{"formula": "Sn2Al3CuSc3", "sg": "P-62m, hexagonal", "xc": "DFT (r2SCAN)", "quadrupole coupling size (Cu) [MHz]": 9.50, "highest NQR line (Cu) [MHz]": 4.75, "field gradient Vzz (Al) [×10²¹ V/m²]": 1.15, "field gradient's asymmetry (Al)": 0.78, "quadrupole coupling size (Al) [MHz]": 4.08, "highest NQR line (Al) [MHz]": 1.12}
{"formula": "CoPdAl2", "sg": "P4/mmm", "xc": "DFT (r2SCAN)", "quadrupole coupling size (Pd) [MHz]": 29.6, "highest NQR line (Pd) [MHz]": 8.89, "field gradient Vzz (Al) [×10²¹ V/m²]": 0.18, "field gradient's asymmetry (Al)": 0.00, "quadrupole coupling size (Al) [MHz]": 0.647, "highest NQR line (Al) [MHz]": 0.194}
{"formula": "C15H10BrClO3S", "sg": "P-1, triclinic", "xc": "r²SCAN+rVV10", "quadrupole coupling size (Br) [MHz]": 566, "highest NQR line (Br) [MHz]": 283, "field gradient Vzz (Cl) [×10²¹ V/m²]": 34.8, "field gradient's asymmetry (Cl)": 0.11, "quadrupole coupling size (Cl) [MHz]": 68.7, "highest NQR line (Cl) [MHz]": 34.4}
{"formula": "Sn6SbTe3S2", "sg": "C2/m, monoclinic", "xc": "r²SCAN+rVV10", "quadrupole coupling size (S) [MHz]": 1.66, "highest NQR line (S) [MHz]": 0.925}
{"formula": "Zn2CoTi", "sg": "Pmmn, orthorhombic", "xc": "DFT (r2SCAN)", "quadrupole coupling size (Co) [MHz]": 25.8, "highest NQR line (Co) [MHz]": 5.32, "field gradient Vzz (Zn) [×10²¹ V/m²]": 2.25, "field gradient's asymmetry (Zn)": 0.62, "quadrupole coupling size (Zn) [MHz]": 6.65, "highest NQR line (Zn) [MHz]": 1.87}
{"formula": "HfCuNaSe2S", "sg": "Cmcm, orthorhombic", "xc": "DFT (r2SCAN)", "quadrupole coupling size (Cu) [MHz]": 8.90, "highest NQR line (Cu) [MHz]": 4.52, "field gradient Vzz (Hf) [×10²¹ V/m²]": 6.12, "field gradient's asymmetry (Hf)": 0.69, "quadrupole coupling size (Hf) [MHz]": 499, "highest NQR line (Hf) [MHz]": 101}
{"formula": "BaSrInNbO6", "sg": "F-43m", "xc": "DFT (r2SCAN)", "quadrupole coupling size (O) [MHz]": 1.73, "highest NQR line (O) [MHz]": 0.505}
{"formula": "AlRu3Ti2", "sg": "P4/mmm, tetragonal", "xc": "DFT (r2SCAN)", "quadrupole coupling size (Al) [MHz]": 2.63, "highest NQR line (Al) [MHz]": 0.790}